First-principles data

WIrO4 (space group P-42_1m) / HSEsol / calculated electronic band gap 0.00 eV